- bare Ru(0001) versus methylated amorphous SiO2 (a model of SiOCH), with 2.8 Si-CH3 and 1.4 OH per nm², initial uptake of bis(cyclopentadienyl)ruthenium after the inhibitor butanal (100 Pa; a layer with a one-molecule gap in each cell wherever it stays), precursor at 10 Pa: transition-state theory on optB88-vdW//r2SCAN+rVV10 (no better than guessing on published processes) (remark: r2SCAN+rVV10 missed its lab check on sticking probabilities; first steps on ideal surfaces, not a film's selectivity; one patch of a glass that a learned potential made; the slab may have a lower form; this approach missed its lab check on selectivity; uptake on Ru(0001) may be too high; uptake on SiOCH may be too low) base-10 logarithm of the uptake rate on Ru(0001) relative to SiOCH at 150 °C 19.1, base-10 logarithm of the uptake rate on Ru(0001) relative to SiOCH at 250 °C 15.3, base-10 logarithm of the uptake rate on Ru(0001) relative to SiOCH at 350 °C 12.8